{"compound": "monoclinic gallia", "system": "In-Ca pair (In_Ga–Ca_Ga), charge -1, on the Ga site with 6 O at 1.94 to 2.07 Å, atom: Ca with 6 O at 2.16 to 2.33 Å, part of the defect", "method": "r²SCAN ΔSCF", "remark": "such values missed their lab check, which had only other elements", "Ca 2p BE shift referenced to the calcium-on-gallium defect with charge -1 [eV]": 0.03, "initial-state contribution to the Ca 2p core-level shift relative to substitutional Ca on the Ga site in charge state -1 [eV]": 0.04, "final-state screening term in ΔE_B(Ca 2p) relative to Ca_Ga(q = -1) [eV]": -0.01}
{"compound": "monoclinic HfO2", "space_group": "P21/c", "system": "Ca on Hf's site next to interstitial Cu, charge +1, atom: Ca with 7 O at 2.20 to 2.38 Å and 1 Cu at 2.56 Å, part of the defect", "method": "PBEsol ΔSCF on r²SCAN geometries", "remark": "such values missed their lab check, which had only other elements", "Ca 2p BE shift referenced to the calcium-on-hafnium defect with charge -2 [eV]": 0.60}
{"compound": "monoclinic zirconium oxide", "system": "Nb-Ca pair (Nb_Zr–Ca_Zr), charge -1, atom: Ca with 7 O at 2.20 to 2.38 Å, part of the defect", "method": "r²SCAN ΔSCF", "remark": "such values missed their lab check, which had only other elements", "Ca 2p BE shift referenced to the calcium-on-zirconium defect with charge -2 [eV]": 0.30, "initial-state contribution to the Ca 2p core-level shift relative to substitutional Ca on the Zr site in charge state -2 [eV]": 0.29, "final-state screening term in ΔE_B(Ca 2p) relative to Ca_Zr(q = -2) [eV]": 0.01}